Calculated properties

rev-vdW-DF2 gives the reaction Cu(CH3N(CH3)CH2C(CH3)O)(dmap)* → Cu(dmap)* + CH3N(CH3)CH2C(CH3)O* on Al/Cu-terminated θ-CuAl2(101) (dmap: 1-dimethylamino-2-propoxide) a d<sub>TS</sub>(Cu-N), breaking bond of 2.68 Å, a magnitude of the imaginary vibrational wavenumber at the saddle point, slab kept rigid of 55 1/cm, a net adsorbate charge at the transition state from Bader analysis of -2.11 e and a ΔZPE‡ (forward) of -0.02 eV.